Calculated properties

Formula & Space group & System & Functional & Result \\
\hline
Hf2Nb2C3N & R3m & - & PET-MAD-S 1.6 (machine-learned potential) & G$_{H}$ 162.2 GPa; isotropic Young's modulus in the Voigt–Reuss–Hill (VRH) scheme 399.8 GPa; C11 463.7 GPa; C12 125.4 GPa; C13 159.0 GPa; C33 427.6 GPa \\
ordered RbI$_{0.5}$Br$_{0.5}$ & P4/mmm & same cell size and shape as Cs$_{2}$IBr & PBE+D3 & G$_{H}$ 4.57 GPa; isotropic Young's modulus in the Voigt–Reuss–Hill (VRH) scheme 11.48 GPa; C11 22.73 GPa; C12 0.42 GPa; C13 0.57 GPa \\
ordered Cd$_{0.25}$Zn$_{0.75}$S & P3m1 & - & PET-MAD-S 1.6 (machine-learned potential) & G$_{H}$ 26.86 GPa; isotropic Young's modulus in the Voigt–Reuss–Hill (VRH) scheme 71.40 GPa; C11 105.6 GPa; C12 52.47 GPa; C13 44.46 GPa; C33 134.1 GPa \\
Ga3As2Sb & P3m1 & on the lattice of In3As2Sb & GGA-PBEsol & G$_{H}$ 25.17 GPa; isotropic Young's modulus in the Voigt–Reuss–Hill (VRH) scheme 52.11 GPa; C11 52.97 GPa; C12 3.56 GPa; C13 -0.49 GPa; C33 56.94 GPa \\